| formula | space group | case | functional | remark | result |
|---|---|---|---|---|---|
| (100) surface of TiN, initially bare, with 22.4 oxygen atoms added per square nanometer | - | recoil ejection of O from the surface, kick along the outward normal to the O atom, which has 2 O-Ti bonds to the surface and is outermost, 0.71 nm² cell at 0 K | r2SCAN | - | mean O-Ti bond length between it and the substrate before the kick 1.81 Å; Bader partial charge on the recoil oxygen atom before it is kicked -1.04 e; average Bader charge on the bonded Ti neighbours prior to recoil 2.13 e |
| amorphous 3:2:1 indium-gallium-zinc oxide | - | O atom (neighbours In at 2.08 Å (which has 4 O), In at 2.10 Å (6 O), In at 2.11 Å (5 O), In at 2.23 Å (6 O); 2.82 Å from the defect) at an O vacancy (charge +2; the missing O was bonded to 4 In; nearest metals In at 2.4 Å, In at 2.6 Å, In at 2.6 Å, In at 2.7 Å and Ga at 3.8 Å) | r2SCAN with a full core hole | such values missed their lab check; a learned potential made the glass | change in oxygen K-edge X-ray absorption onset energy from that of the same atom without the defect -0.06 eV; E_centroid(with defect) − E_centroid(without defect) for the same atom's O K-edge absorption -0.01 eV |
| hexagonal Zr | No. 194 | Pd_i migration | PBEsol on r2SCAN geometries | not checked against measurements | transition-state solution energy of Pd, highest saddle, vs. elemental bulk Pd 0.98 eV |
| α-GaN | - | complex formed by the N self-interstitial and a B dopant on a Ga site, charge +2, Cs symmetry, local vibrational mode: the 7th highest of 11, mostly of atoms other than the defect's N and B, in a phonon gap | r2SCAN | - | squared amplitude of the normalised mass-weighted eigenvector on one N atom at a distance of 1.47 Å from the defect B 0.37; kinetic energy distribution (KED) fraction of the mode for N at 1.40 Å from the defect N (higher-share atom of 2) 0.14; squared amplitude of the normalised mass-weighted eigenvector on one N atom at a distance of 1.46 Å from the defect B 0.07; fraction of the mode's kinetic energy on an N atom 1.40 Å from the defect N (smaller fraction of 2 such atoms) 0.07; fraction of the mode's kinetic energy on a nearby N atom 0.06; fraction of the mode's kinetic energy localized on the defect's B atom 0.04 |